Task: estimate the ωB97M(2) with measured sublimation enthalpies result for the reaction MoH2(EtCp)2(g) + 9 CH3OH(g) → Mo(s) + 9 CO(g) + 14 CH4(g) (remark: the same calculation in ωB97M-V missed its lab check).
Answer: reaction enthalpy ΔH at T = 298 K -3.85 eV

Task: estimate the ωB97M-V with measured sublimation enthalpies result for the reaction RuCp2(g) + 20 N2O(g) → Ru(s) + 10 CO2(g) + 5 H2(g) + 20 N2(g) (remark: this method missed its lab check).
Answer: reaction enthalpy ΔH at T = 298 K -60.89 eV